{"formula": "zinc blende BN", "case": "C dopant on a N site complexed with a missing N atom, charge state +2, Cs symmetry", "xc": "r²SCAN", "shortest C–B bond length at the defect [Å]": 1.479, "total spin magnetic moment [Bohr magnetons]": 0}